- Fe2Ni2AsP (11-20) surface (R-3m), film 5.6 angstroms in thickness: DFT (PBEsol) WF 4.56 eV
- Cd3GeS4 (R3m), In substituting for Ge, 1 in 4: DFT (PBEsol) DOS within ~0.4 eV of EF 0.089 states/eV per atom
- CaZnCu4O6 (Pmm2): MACE-MPA-0 (machine-learned potential) transverse acoustic velocity vT in polycrystalline form 2.344 km/s, θD from the mean sound velocity 345.0 K
- CsCl-type LuAu (110) surface, film 15.0 angstroms in thickness: AM05 (remark: doubtful: it includes the strain energy of another functional's geometry) surface energy per unit area 1.37 J m⁻²
- brunogeierite (GeFe2O4), neutral O vacancy defect, 28-site supercell: DFT (PBEsol) DOS within ~0.4 eV of EF 0.360 states/eV per atom, spin polarization near EF -93.04 %, net spin magnetic moment per cell 32 μ_B, maximum spin magnetic moment on a single atom 3.644 μ_B
- SbVSe4 (P2/m), sheet, 1 layer: PBE+D3(BJ) (remark: doubtful: the cell's symmetry or starting geometry may have kept it from a lower structure) magnetic moment 0.13 μB/atom
- Bi2Sb2SeTe5 (Cm), atomically thin sheet, 1L: PBE+D3(BJ) mean nearest-neighbor separation 3.024 Å, out-of-plane distance between the outermost atoms 7.495 Å, a-axis lattice constant 4.255 Å, b lattice parameter 7.364 Å
- BAs (P63/mmc), atomically thin sheet, 3L: hybrid DFT (HSE06) ionisation energy 5.24 eV
- TaNbC2 (R-3m): WC DOS within ~0.4 eV of EF 0.337 states/eV per atom
- schiavinatoite (BNbO4), neutral O vacancy defect, 36-atom host supercell, chemical potentials taken from the elemental phases: DFT (r2SCAN) (remark: doubtful: it includes the strain energy of another functional's geometry) ΔEf 5.20 eV
- NbVC (P3m1): DFT-LDA DOS within ~0.2 eV of EF 0.613 states/eV per atom, mean Fermi speed 2.380 10⁵ m/s
- Bi4SSeTe4 (C2/m): PBE+D3(BJ) a-axis lattice constant 19.90 Å, b lattice parameter 4.272 Å, lattice constant c 7.398 Å, crystallographic density Dx 7.758 g/cm³, mean nearest-neighbor separation 3.031 Å, conventional unit-cell parameter β 97.13 °
- Ta2NbN3 (P-6): DFT (PBEsol) (remark: doubtful: it includes the strain energy of another functional's geometry) formation enthalpy -1.36 eV/atom
- TiAgZn3P4 (P-43m), C atom occupying a P lattice site, sublattice concentration 1/16: DFT (r2SCAN) (remark: doubtful: the average over energy may be far from the value at the Fermi level itself, and can even change the other way) DOS within ~0.4 eV of EF 0.405 states/eV per atom
- MgHgSe2 (Cm), neutral Mg vacancy, under +2% of biaxial strain in the (10-10) plane ({211} on the underlying cubic axes), 36-atom cell, from the pure elements: DFT-LDA ΔEf 4.54 eV
- PtPdGeSi (Pm): PET-OMat-S (machine-learned potential) VRH shear modulus G 52.44 GPa, VRH-averaged elastic modulus E 139.8 GPa, polycrystalline Poisson's ratio ν (Hill average) 0.333
- MgTi2P2O10 (P21/c), neutral P vacancy defect, 30-site supercell: PBE+U net spin magnetic moment per cell 1 μ_B, maximum spin magnetic moment on a single atom 0.453 μ_B
- pyrochlore La2Ti2O7 (Fd-3m), Sb substituting for Ti, 1 in 8: AM05 (remark: doubtful: the moment doesn't fit the electron count, so bands are partly filled on this k-mesh) net spin magnetic moment per cell 0.533 μ_B, maximum spin magnetic moment on a single atom 0.096 μ_B
- KSr2AsI2 (11-20) surface (P-6m2), film 4.5 angstroms in thickness: DFT (PBEsol) surface energy per unit area 0.31 J m⁻²
- GaAl2AsSb2 (P3m1): DFT (PBE) bulk elastic modulus 52 GPa
- defect chalcopyrite HgGa2S4, Al atom occupying a Hg lattice site, sublattice concentration 1/5: DFT (PBE) a-axis lattice constant 5.621 Å, lattice constant c 10.47 Å, average distance from the impurity site to the 4 nearest atoms 2.313 Å, relative change in mean atomic volume -0.303 %
- MgFeClI3, sheet: hybrid DFT (HSE06) (remark: doubtful) ionisation energy 6.54 eV
- Sr2HfRuO6 (I4/m): DFT (PBEsol) DOS within ~0.4 eV of EF 0.299 states/eV per atom, spin polarization near EF -60.53 %, maximum spin magnetic moment on a single atom 1.381 μ_B
- TaNb2C3 (010) surface (Immm), film 4.5 angstroms in thickness: DFT (r2SCAN) (remark: doubtful: it includes the strain energy of another functional's geometry) surface energy per unit area 1.71 J m⁻²